the reaction SiCl3CH2CHCH2* → CH2CHCH2* + SiCl3* on Si-terminated PtSi(011) (axes b < a < c) / harmonic transition-state theory on RPBE//rev-vdW-DF2 (remark: a lower path, on which other bonds change too, may exist) / log10 k<sub>fwd</sub> (s⁻¹) at 200 °C -3.7 / log10 k<sub>fwd</sub> (s⁻¹) at 300 °C -0.7 / log10 k<sub>fwd</sub> (s⁻¹) at 400 °C 1.4 / log10 of the backward rate constant in site⁻¹ s⁻¹ at 300 °C and unit coverages -3.8 / log10 of the probability of reaction per surface impingement from the gas at 300 °C -14.1
gas-phase dissociative ionization e⁻ + Ru(chd)(CO) → Ru(CO)⁺ + chd + 2 e⁻, chd: 1,3-cyclohexadiene / r2SCAN-D4//ωB97X-D3(BJ) (remark: not checked against measurements) / 0 K thermochemical limit for the reaction 10.51 eV
polar o-phase (Pca21) Hf<sub>0.75</sub>Zr<sub>0.25</sub>O<sub>2</sub> containing uncompensated O vacancies at a site concentration of 1.56%, stress-free, one quasi-random Hf24Zr8O63 cell, uniform polarization reversal through the tetragonal structure / PBEsol (remark: not checked against measurements) / ferroelectric switching barrier 68.2 meV per formula unit / energy of the switched state relative to the initial state, with the dopant sites unchanged 0.8 meV per formula unit / half the switched polarization along c 55.1 μC cm⁻²
C15b Cu<sub>5</sub>Zr, r2SCAN structure / LAK + Boltzmann transport with a constant mean free path (remark: the same calculation in r2SCAN missed its lab check; the mean Hall coefficient's sign depends on the scattering that is assumed) / ordinary Hall coefficient R<sub>0</sub> in the weak-field limit at 295 K (negative for electron-like carriers) 0.377 ×10⁻¹⁰ m³/C
amorphous Al2O3 with 7.2 OH per nm², reaction [C6H6N]* + Mo(MeCp)(CO)2(NO) → [C6H6N]Mo(MeCp)(CO)(NO)* + CO (Mo(MeCp)(CO)2(NO) = dicarbonyl(methylcyclopentadienyl)(nitrosyl)molybdenum) at a full inhibitor layer of aniline (bound by aniline + OH* → C6H6N* + H2O; 4.5 per nm²), less one molecule per cell,, 1.11 nm² cell, gas at 10 Pa / transition-state theory on rev-vdW-DF2//r2SCAN+rVV10 (remark: not checked against measurements; an unconfirmed saddle; one patch of a glass that a learned potential made; the slab has a lower form; with estimated vibrations) / Arrhenius activation energy of the surface reaction starting from the adsorbed state at 250 °C 2.30 eV / log10 of the rate constant from the adsorbed state in s⁻¹ at 250 °C -10.9 / base-10 logarithm of the reverse rate coefficient in s⁻¹ at 250 °C 1.7 / log10 γ (γ = reaction probability per collision) at 250 °C -24.7
methylated amorphous SiO<sub>2</sub> as a model for SiOCH, with 2.8 Si–CH<sub>3</sub> nm⁻² and 1.4 OH nm⁻², reaction O-H* + Ru(EtCp)2 → O-Ru(EtCp)* + EtCpH (Ru(EtCp)2 = bis(ethylcyclopentadienyl)ruthenium) at a full inhibitor layer of butylphosphonic acid (bound by BuPO3H2 + OH* → PC4H10O3* + H2O; 0.7 per nm²), 1.45 nm² cell / ωB97M-V//r2SCAN+rVV10 (remark: not checked against measurements; one patch of a glass that a learned potential made; the slab may have a lower form) / transition-state energy relative to the separated reactants 2.01 eV / transition-state energy relative to the adsorbed state 2.98 eV / ΔE‡ shift of the TS level by the inhibitor (inhibited − uninhibited, best site on each) 0.57 eV / ΔE, separated reactants → adsorbed products 1.11 eV / reaction energy between isolated reactants and isolated products 2.44 eV
h-boron nitride [#194], vanadium on the B site, in the growth that favours it most, with chemical potentials relative to the elements of -0.96 eV for V and -0.9 eV for B / r2SCAN+rVV10 with HSE06 band edges (remark: not converged with the cell's size; an unsure finite-size correction; not checked against measurements) / formation energy at the VBM for charge state +2 1.19 eV
3C-silicon carbide [#216] / HSE06 (partly with r2SCAN force constants) + 3- and 4-phonon and isotope scattering (remark: not checked against measurements) / average scattering rate τ⁻¹ of 2 THz phonons at 300 K 1.7 ns⁻¹ / average scattering rate τ⁻¹ of 3 THz phonons at 300 K 9.5 ns⁻¹ / average scattering rate τ⁻¹ of 4 THz phonons at 300 K 7.1 ns⁻¹ / average scattering rate τ⁻¹ of 6 THz phonons at 300 K 22 ns⁻¹ / average scattering rate τ⁻¹ of 8 THz phonons at 300 K 28 ns⁻¹ / average scattering rate τ⁻¹ of 12 THz phonons at 300 K 91 ns⁻¹
polar Pca2₁ Hf<sub>0.5</sub>Zr<sub>0.5</sub>O<sub>2</sub> containing Mg on 3.12% of cation sites together with compensating O-site vacancies on 1.56% of O sites, (111) film at -1% biaxial strain, one quasi-random Zr16Hf15MgO63 cell / LDA (remark: not checked against measurements) / orientationally averaged static dielectric constant, clamped cell 22.3 / ε<sub>⊥</sub> (static, normal to the film plane, fixed strain) 23.1 / orientationally averaged ε<sub>∞</sub> 5.25 / ε<sub>a</sub> at fixed strain (static, long axis) 19.4 / ε<sub>22</sub>^S (static) 23.8 / clamped static relative permittivity along the polar axis c 23.7
reaction MoH2(EtCp)2* + O* → MoH2(EtCp)* + cyclo[C(CH2CH3)(O)CHCHCHCH]* on Mo(110) / optB88-vdW//rev-vdW-DF2 (remark: the same calculation in rev-vdW-DF2 missed its lab check; the saddle is only one stage's, and another may be higher; the barrier may be too low, as DFT didn't follow the whole path; DFT didn't follow the whole path) / reaction barrier referenced to the separately adsorbed reactants 1.96 eV
aqueous oxidation of the Si-H bond of Si(OSiH3)3-H (a cluster model of silicon's native oxide) by peracetic acid, 3 further explicit waters, etchant at 1 mol/L, multistep oxidation / LC-ωPBE-D3(BJ)/SMD//B3LYP-D4 (remark: this method missed its lab check; in ωB97M-V/SMD it lies below a neighboring minimum, so is no barrier from that side) / G(TS1) − G(separated reactants) for Si–O bond formation with H transfer at 25 °C 72.0 kJ mol⁻¹
gaseous Pd(iPr-amd)2, iPr-amd: N,N'-diisopropylacetamidinato / PBE0-D3(BJ) / dipole moment of the molecule, μ 0.00 D / E<sub>HOMO</sub> -5.11 eV / calculated HOMO–LUMO gap 4.72 eV / ZPE 1285.6 kJ mol⁻¹ / standard entropy S° at 298 K 737 J/(mol K) / harmonic frequency of the strongest IR band 1589 1/cm
one phosphorus atom incorporated on the scandium sublattice of Al<sub>3</sub>Sc at 0.2 Å below the Al/Sc-terminated (111) face, P relaxes off the site / r2SCAN+rVV10 on rescaled rev-vdW-DF2 geometries (remark: the same calculation in rev-vdW-DF2 missed its lab check on pure metals) / P-on-Sc defect formation energy E<sub>f</sub> (chemical potentials: gas-phase PH<sub>3</sub> − 3/2 H<sub>2</sub> for P, elemental solid for Sc) 1.82 eV / E<sub>segr</sub> from a like site at 4.9 Å depth to this site (negative if exothermic) -1.08 eV
the aqueous oxidation of the Ge-Si bond of Ge(OSiH3)2(SiH3)-SiH3 (a cluster model of SiGe under its native oxide) by H2O2, 3 further explicit waters, etchant at 1 mol/L, multistep oxidation / PBE0-D3(BJ)/SMD//B3LYP-D4 (remark: this method missed its lab check; the change with temperature is unreliable; ωB97M-V's barriers for Ge and SiGe are far above those from measured etch rates) / log₁₀(k<sub>TST</sub>/s⁻¹) per bond (80 °C, [etchant] = 1 M) -2.0
a 6-atom Ni cluster on θ-TaN(0001), with a full layer of NH in the places of the next N, lowest form found, unreacted with the surface / r2SCAN+rVV10 (remark: this method missed its lab check; a lower flat form between the capping groups may have been missed; a larger cell may hold a lower, longer shape; rests on an intact structure that is metastable against reacting with the surface; the program warned about an electronic state; the slab's magnetism may be an artefact; a cluster changed between flat and heaped in this method; an idealized termination) / energy gain per atom on clustering of isolated adatoms (positive if clustering is favourable) 0.32 eV / energy to remove one atom from the cluster as an isolated adatom 0.69 eV / formation energy per atom relative to the bulk metal 1.88 eV / per-atom atomization energy of the supported cluster, to free atoms and the bare surface 2.96 eV / E_4 + E_2 − E<sub>N</sub> (adsorbed clusters, N the total number of atoms) 1.08 eV
clean Ge-terminated Si(001)-(2×1), reaction As2(g) → As2* (adsorption of a growth species), 2.36 nm² cell / rev-vdW-DF2//r2SCAN+rVV10 (remark: not checked against measurements) / adsorption energy E<sub>ad</sub> (more negative means stronger binding) -2.48 eV